Computed values

CrMgF6 (P312), (11-20) slab, 12.0 Å film / HSE06 hybrid DFT (remark: doubtful: this k-mesh is coarse for a metal) / E_vac − E_CBM 9.31 eV
HgCu2GeSSe3 (Cm), (010) slab, 16.1 Å film / DFT-LDA / E_vac − E_CBM 5.13 eV
PbTe2 (Pnnm), (001) slab, 9.5 Å film / GGA-PBEsol / E_vac − E_CBM 3.97 eV
ordered SnS0.5Se1.5 (Cm), two-dimensional (2D) nanosheet, 2 layers / TASK (remark: doubtful) / E_vac − E_CBM 4.83 eV
Ga4In2Te3S3, two-dimensional (2D) nanosheet / TASK (remark: doubtful) / E_vac − E_CBM 3.53 eV
ordered Sc0.5In0.5N (P3m1), (11-20) slab, 5.3 Å film / HSE06 hybrid DFT / E_vac − E_CBM 3.19 eV
SiO2, (10-11)-oriented film, about 14 Å thick, with S for the outermost O / N12 / E_vac − E_CBM 5.02 eV
Cd2SiO4 (Fddd), (001) surface, 5.9 Å film / MS-B86bl / E_vac − E_CBM 4.88 eV
ordered Ge0.75Si0.25 (P21/m), (010) slab, 11.8 Å film, hydrogen-capped / LAK / E_vac − E_CBM 3.12 eV
HfCu2Se2Te (C2/m), (110) slab, 7.7 Å film / r²SCAN+rVV10 / E_vac − E_CBM 4.09 eV
MnCaF6 (C2/m), (100) slab, 11.7 Å film / optPBE-vdW / E_vac − E_CBM 6.28 eV
Zn3CdMgTe5, (010)-oriented film, about 9 Å thick (on the ordered crystal's own axes), with Se for the outermost Te / HSE06 hybrid DFT / E_vac − E_CBM 3.47 eV
Na2KSb (Fm-3m), (110) slab, 5.4 Å film / HISS / E_vac − E_CBM 1.93 eV [observed: Na2KSb (Fm-3m): electron affinity 1 eV]
KPF6 (R-3), (11-20) slab, 14.6 Å film / r²SCAN+D3(BJ)-ATM / E_vac − E_CBM 1.11 eV
V2BaO6 (P21/c), (010) slab, 5.3 Å film / HSE06 hybrid DFT / E_vac − E_CBM 3.23 eV
MnInI3 (C2/m), (001) slab, 10.6 Å film / BEEF-vdW (remark: not the ground state) / E_vac − E_CBM 4.32 eV